With r²SCAN+rVV10, we obtain for YNi2Ge2 [P4/nmm] (on the lattice of YPt2Ge2) an average DOS within approximately ±0.2 eV of the Fermi level of 0.619 states/eV per atom. Calculations on MnNi2 [P21/m, monoclinic] (uniaxially strained by +3% along [100], zero transverse strain) with DFT-r2SCAN (remark: doubtful) yield a strain energy Es of 6.938 meV/atom and an applied uniaxial stress (σ > 0 for tension) of 6.352 GPa.